DFT results

vacancy-ordered double perovskite Cs2TeBr6 (space group Fm-3m); r2SCAN+rVV10 shifted to the HSE06 gap; direct absorption at 589 nm: 0.00 per μm; efficiency of an ideal solar cell 0.5 μm thick by direct absorption: 6.1 %
cubic rubidium lead fluoride; r2SCAN shifted to the HSE06 gap + SOC; direct absorption at 589 nm: 0.00 per μm; efficiency of an ideal solar cell 0.5 μm thick by direct absorption: 6.7 %
La3Cu3Bi4 (space group No. 220); r2SCAN+rVV10 shifted to the HSE06 gap; direct absorption at 589 nm: 58 per μm; efficiency of an ideal solar cell 0.5 μm thick by direct absorption: 14.2 %
LiZrCoGe (space group No. 216); r2SCAN shifted to the HSE06 gap; direct absorption at 589 nm: 0.00 per μm; efficiency of an ideal solar cell 0.5 μm thick by direct absorption: 8.9 %
Ca4SiP4 (space group No. 218); r2SCAN shifted to the HSE06 gap; direct absorption at 589 nm: 0.43 per μm; efficiency of an ideal solar cell 0.5 μm thick by direct absorption: 17.6 %
Cr2V2OF6 (space group No. 227); r2SCAN+U shifted to the HSE06 gap; direct absorption at 589 nm: 0.00 per μm; efficiency of an ideal solar cell 0.5 μm thick by direct absorption: 10.8 %
ThRhBi (space group No. 216); r2SCAN+rVV10 shifted to the HSE06 gap; direct absorption at 589 nm: 75 per μm; efficiency of an ideal solar cell 0.5 μm thick by direct absorption: 27.9 %
LiNbRhIn (space group No. 216); r2SCAN shifted to the HSE06 gap; direct absorption at 589 nm: 81 per μm; efficiency of an ideal solar cell 0.5 μm thick by direct absorption: 22.0 %